beta-carborundum, F replacing C (F_C), 3C polytype, charge +2, spin 1/2, about C3v symmetry, nucleus: Si with 3 C at 1.81 to 1.82 Å, with the most spin, mean of 3 alike
functional: r2SCAN on HSE06 geometries
remark: probably depends on the cell's size
spin-up minus spin-down electron count in the atom's Voronoi cell: 0.095 electrons

elemental silicon-I, Sn–C complex (Sn_Si–Cᵢ), charge -1, spin 1/2, about Cs symmetry, nucleus: Si with 1 C at 1.79 Å, 2 Si at 2.31 Å and 1 Sn at 2.62 Å, 2.67 Å from the atom with the most spin
functional: r2SCAN on HSE06 geometries
remark: probably depends on the cell's size
spin-up minus spin-down electron count in the atom's Voronoi cell: 0.027 electrons

alpha-quartz silicon dioxide in P3₂21, Al–F complex (Al_Si–Fᵢ), charge +1, spin 1/2, about C1 symmetry, nucleus: Si with 4 O at 1.60 to 1.62 Å, 3.63 Å from the atom with the most spin
functional: DFT-HSE06
remark: a lower, rearranged state exists; HSE06, which gave the structure, may spread the hole too far
spin-up minus spin-down electron count in the atom's Voronoi cell: -0.003 electrons
spin-up minus spin-down s occupation in the atom's PAW sphere: -0.001 electrons
N_p↑ − N_p↓ in the atom's PAW sphere: -0.003 electrons

β-trisilicon tetranitride, Cr replacing Si (Cr_Si), charge -1, spin 3/2, about Cs symmetry, nucleus: Cr with 4 N at 1.89 to 1.91 Å, part of the defect and with the most spin
functional: r2SCAN on HSE06 geometries
spin-up minus spin-down electron count in the atom's Voronoi cell: 2.652 electrons

monoclinic HfO2 in P21/c, Fe on Hf's site, charge -2, spin 2, about C1 symmetry, nucleus: Hf with 7 O at 1.96 to 2.29 Å, 3.85 Å from the atom with the most spin
functional: PBEsol on HSE06 geometries
spin-up minus spin-down electron count in the atom's Voronoi cell: 0.005 electrons